First-principles data

1. Fe13Co3 [P4/mmm]: r2SCAN net moment 2.49 μB per atom
2. PtPdSi [I-4m2], on the lattice of PtNiSi: WC calculated band gap 0.00 eV